Calculated properties

According to transition-state theory on rev-vdW-DF2//r²SCAN+rVV10, the reaction O-AlCl(OH)* + H2O → O-Al(OH)2* + HCl (co-reactant's ligand exchange; following O-H* + AlCl3 → O-AlCl2* + HCl and then O-AlCl2* + H2O → O-AlCl(OH)* + HCl; the grafted Al is bonded to one O and one OH of the surface) on α-cristobalite SiO2(101) with 4.9 single silanols per nm² (1.63 nm² cell) (remark: r2SCAN+rVV10 missed its lab check on barriers; a higher saddle may lie on the way; the products lie above the transition state) has a decadic logarithm of the rate of passage over the barrier (s⁻¹ per empty site) starting from gas at 1 Torr and 200 °C of 0.8, a decadic logarithm of the rate of passage over the barrier (s⁻¹ per empty site) starting from gas at 1 Torr and 300 °C of 0.9, a decadic logarithm of the rate of passage over the barrier (s⁻¹ per empty site) starting from gas at 1 Torr and 400 °C of 1.0, a decadic logarithm of the unimolecular rate constant (s⁻¹) for reaction of the adsorbed complex at 100 °C of -0.2, a decadic logarithm of the unimolecular rate constant (s⁻¹) for reaction of the adsorbed complex at 200 °C of 2.5 and a decadic logarithm of the unimolecular rate constant (s⁻¹) for reaction of the adsorbed complex at 300 °C of 4.2.